LAK on r2SCAN geometries gives an O atom (bonded to 1 Ga and 3 Zn; 3.92 Å from the defect) at interstitial H (charge -1; as H on metal; nearest metals Ga at 1.7 Å, In at 2.3 Å, Ga at 2.5 Å, Ga at 2.6 Å and Zn at 3.1 Å) in InGaZnO<sub>4</sub> (amorphous, quench rate = 270 K/ps) (remark: such values missed their lab check; a learned potential made the glass; usually not the lowest form at this charge) a nuclear quadrupole coupling constant C_Q of ¹⁷O of -2.68 MHz.